First-principles data

Calculations on Fe on Ga's site next to Zn on Ga's site in wurtzite GaN (P63mc) (charge -1, spin 5/2, about Cs symmetry) with PBEsol on HSE06 geometries yield a total iron spin population of 3.81 electrons, a total gallium spin population of 0.17 electrons, a total nitrogen spin population of 0.99 electrons and a total zinc spin population of 0.02 electrons.